Computed values

- gas-phase abstraction by CH3 from Ni(dmap)2, giving Ni(CH3N(CH3)CHCH(CH3)O)(dmap) and CH4, dmap: 1-dimethylamino-2-propoxide: ωB97X-D3(BJ) internuclear separation of the reacting C–H bond in the first reactant 1.10 angstrom, Mayer bond order (MBO) of the reactive C–H bond in the first reactant 0.90, first reactant's Hirshfeld charge on nickel 0.17 e, q(C) at the reaction center of reactant 1 (Hirshfeld) -0.03 e
- clean Ir(111) surface, Co atom (bonded to 4 C, and to Ir of the surface) of intact adsorbed dicobalt hexacarbonyl tert-butylacetylene, θ = 0.63 nm⁻²: RPBE ΔSCF on r2SCAN+rVV10 geometries (remark: its lab check passed, but had no case like this; partly dissociated, with a bond stretched by over 18%; its calibration, in a metal, may not carry over; at best metastable, as a reacted form is lower; less sure for a transition metal in a compound) BE(Co 2p3/2) relative to the Fermi edge with single-line experimental calibration 778.76 eV
- clean anatase TiO2(001), etch step *TiF2 + HF(g) → *TiF2-F + H (on 1 F) (HF splitting its H-F bond; once the site has reacted with 2 HF), A = 1.28 nm² per surface cell: HSE06-D3(BJ)//r2SCAN+rVV10 (remark: not checked against measurements; an adsorbed atom ends beneath the surface; other bonds change too; the surface is metastable, as it has a lower form) ΔE of the same dissociation (separated reactants → most stable product found, not necessarily bonded as written) -0.56 eV
- H-terminated Si(100)-(2×1) (one H per dimer atom), band of the C-H stretch of CH bonded to two C and Hf (8 modes per cell) at the reacting site after the step Si-H* + Hf(MeCp)2Me(OMe) → Si-Hf(MeCp)2(OMe)* + CH4, A_cell = 1.2 nm²: DFT (PBEsol) (remark: the product may have lower forms) average length of the bonds undergoing the stretching vibration 1.092 angstrom
- sapphire (Al2O3), Ga-H pair (Ga_Al–H_i), spin-polarized, total moment 1 μB at charge state 0 and 0 μB at charge state -1: HSE06 + one-dimensional multiphonon theory (remark: one charge is never the lowest (negative U); other routes probably dominate; such values missed their lab check badly, and real capture can be far faster) hole-capture cross section of the -1 charge state at room temperature, direct multiphonon process 5.9e-22 cm², hole-capture cross section of the -1 charge state at 150 K, direct multiphonon process 2.2e-22 cm², hole-capture cross section of the -1 charge state at 450 K, direct multiphonon process 3.1e-21 cm², direct multiphonon rate coefficient for hole capture at room temperature into the defect with initial charge q = -1 4.7e-15 cm³/s, activation energy of the hole capture cross section near 300 K for charge state -1 0.08 eV
- m-ZrO2, Ge-Nb pair (Ge_Zr–Nb_Zr), charge -2, spin 1/2, about C1 symmetry, nucleus: O with 1 Ge at 1.98 Å, 1 Nb at 2.00 Å and 1 Zr at 2.05 Å, 2.0 Å from the atom with the most spin: r2SCAN on HSE06 geometries ¹⁷O CQ 1.31 MHz, local spin population from Voronoi analysis 0.004 electrons
- Si0.5Ge0.5(100) with Si–OH and Ge–H on every dimer, alternating between the two sides of the row, etch step (*GeH)(*Si)2Si(OH) + HF(g) + H2O(g) → (*GeH)(*Si)2SiF + H2O(g) + H2O(g) (HF replacing OH, with H2O as the proton's relay), Si site with initial bond lengths Si–O 1.66 Å, Si–Si 2.35 and 2.36 Å, Si–Ge 2.47 Å, cleavage of the 1.66 Å bond, 1.22 nm² surface cell: HSE06-D3(BJ)//r2SCAN+rVV10 (remark: not checked against measurements; one random arrangement of the alloy) combined adsorption energy E_ads of both molecules in the pre-reaction complex (negative if favourable) -1.27 eV, ΣE(isolated products) − ΣE(isolated reactants) -0.34 eV, energy change on forming the adsorbed products from the separated reactants -1.14 eV, energy required to desorb both gaseous products 0.80 eV
- polar orthorhombic (Pca21) Hf0.5Zr0.5O2 with Sc on 3.12% of the cation sites and H on 1.56% of the anion sites, stress-free, one quasi-random Zr16Hf15ScO63H cell: hybrid DFT (HSE06) average clamped static dielectric constant 22.5, εaa(0) at fixed strain, a being the long axis 19.5, clamped static relative permittivity along b 24.1, static dielectric constant along the polar c axis at fixed strain 23.8
- initially bare W(110), after adding 14.2 F per nm², one impact of a neutral 25 eV Ar atom, incident along the normal, aimed at a point 0.1 Å from the middle of the widest gap between the top atoms, on a line that passes 1.92 Å from F 1.6 Å above the top and 1.74 Å from F 1.2 Å above the top, slab at 0 K: RPBE on r2SCAN geometries (remark: not checked against measurements; one trajectory, not a mean) total-energy difference, final state (relaxed slab, departed species at rest) minus initial state (undisturbed slab, free projectile) 0.51 eV
- quartz (SiO2) in P3221, trigonal, Mg-K pair (Mg_Si–K_i), charge 0, spin 1/2, about C1 symmetry, nucleus: O with 1 Si at 1.61 Å, 1 Mg at 2.03 Å and 1 K at 2.43 Å, 2.37 Å from the atom with the most spin: DD-PBE0 on HSE06 geometries (remark: HSE06, which gave the structure, may spread the hole too far) isotropic hyperfine interaction with the oxygen-17 nucleus -86.7 MHz, ¹⁷O anisotropic hfi parameter (A∥ − a)/2 -47.1 MHz, ¹⁷O CQ -5.47 MHz, local spin population from Voronoi analysis 0.284 electrons
- amorphous Ga-Zn oxide (Ga:Zn = 5:1), O atom (bonded to 3 Ga; 2.69 Å from the defect) at an O vacancy (charge +2; the missing O was bonded to 2 Ga and 1 Zn; nearest metals Zn at 2.1 Å, Ga at 2.4 Å, Ga at 2.6 Å, Ga at 2.9 Å and Ga at 3.2 Å): DFT (r2SCAN) (remark: not checked against measurements; a learned potential made the glass; without the cell's charged background, about 0.2 eV higher per unit of positive charge; with the core hole its sign may differ) initial-state O 1s core-level shift (CLS) from the mean O binding energy in the defect-free film 0.59 eV, O 1s binding energy shift in the initial-state approximation, relative to the same atom without the defect 0.36 eV
- polar Pca2₁ Hf0.5Zr0.5O2 with anion-site N at 3.12% and charge-compensating O vacancies at 1.56% of the O sites, (111) film, -2% biaxial strain, one Hf16Zr16O61N2 SQS: r2SCAN+rVV10 (remark: not checked against measurements) a-axis length 5.207 angstrom, lattice constant b 5.009 angstrom, c-axis lattice parameter 5.054 angstrom